Computed values

Q: What does LDA give for Zn3SeTeS (space group No. 9) (remark: doubtful: it includes the strain energy of another functional's geometry)?
A: The ΔE_mix vs. Cc Zn3SeTe2 and Cc Zn3SeS2 is 19.83 meV atom⁻¹.